DFT results

- one adsorbed Bi atom on an Pt(100) substrate: r2SCAN+rVV10 minimum adatom–Pt distance in the ground-state adsorption geometry 2.72 angstrom, perpendicular height over the clean surface's highest atom, in the most favorable site 1.90 angstrom, q_Bader at the most stable adsorption site 0.77 e, absolute Hirshfeld spin moment of the adatom at its most stable site 0.00 μB